First-principles data

* GaF2(H2O)-OGa(OH)2(H2O)(aq), before any attack on the bond shown by the dash: B3LYP-D4/C-PCM Ga-O bond distance (bond to the leaving group) 1.897 Å